Calculated properties

| compound | space group | case | functional | remark | result |
|---|---|---|---|---|---|
| CuPd2Hf | - | (100)-oriented film, thickness ≈ 8 Å, indexed as {110} in the underlying tetragonal cell | vdW-DF-cx | - | mean density of states in a window of roughly ±0.2 eV centred on EF 0.856 states/eV per atom |
| (100)-oriented ZnPtSr2 surface | P21/m, no. 11 | 11.5 Å thick layer | vdW-DF2 | doubtful | mean density of states in a window of roughly ±0.2 eV centred on EF 0.486 states/eV per atom |
| cobalt distannide | - | (100)-oriented film, approximately 13 Å thick, with Zr on the outermost Sn sites | LDA | - | mean density of states in a window of roughly ±0.2 eV centred on EF 0.716 states/eV per atom |
| Ag5F4Br | I4/m, no. 87 | - | WC | - | mean density of states in a window of roughly ±0.2 eV centred on EF 0.218 states/eV per atom |
| TiSnS3Se | Cm | sheet, 2 layers | LDA | - | mean density of states in a window of roughly ±0.2 eV centred on EF 0.289 states/eV per atom |
| (010)-oriented Cu6NiPt surface | C2/m, no. 12 | 9.1 Å thick layer | PBEsol | doubtful | mean density of states in a window of roughly ±0.2 eV centred on EF 0.549 states/eV per atom |
| (010)-oriented ZnZr2Si surface | Amm2, no. 38 | 7.6 Å thick layer | vdW-DF3-opt2 | - | mean density of states in a window of roughly ±0.2 eV centred on EF 0.893 states/eV per atom |
| LaY4Au5 | P4/mmm | - | r2SCAN | - | mean density of states in a window of roughly ±0.2 eV centred on EF 0.611 states/eV per atom |
| YRuSn2 | Cmcm | - | PBEsol | - | mean density of states in a window of roughly ±0.2 eV centred on EF 0.416 states/eV per atom |
| (100)-oriented RhRuSrP2 surface | I-4m2, no. 119 | 5.9 Å thick layer | r2SCAN | - | mean density of states in a window of roughly ±0.2 eV centred on EF 0.674 states/eV per atom |
| (11-20)-oriented Al2GaLa2Ge surface | P-6m2, no. 187 | 6.5 Å thick layer | PBEsol | - | mean density of states in a window of roughly ±0.2 eV centred on EF 0.927 states/eV per atom |
| MoW2Nb3 | P4mm, no. 99 | - | r2SCAN | - | mean density of states in a window of roughly ±0.2 eV centred on EF 0.634 states/eV per atom |
| ZrPd2In | - | (110) film, about 7 Å thick, with Ga for the outermost In | PBEsol | doubtful | mean density of states in a window of roughly ±0.2 eV centred on EF 0.677 states/eV per atom |
| (010)-oriented MoTaN surface | Cm, no. 8 | 4.4 Å thick layer | HSE06 | - | mean density of states in a window of roughly ±0.2 eV centred on EF 0.282 states/eV per atom |
| (10-10)-oriented Zn5Au surface | P-62m, no. 189 | 4.1 Å thick layer | r2SCAN | - | mean density of states in a window of roughly ±0.2 eV centred on EF 0.359 states/eV per atom |
| Fe3Ni2 | Pmna | (100) surface, 8.0 Å film | r2SCAN+rVV10 | - | mean density of states in a window of roughly ±0.2 eV centred on EF 0.875 states/eV per atom; spin polarization near the Fermi level -68.37 %; maximum site-projected spin moment 3.052 μ_B |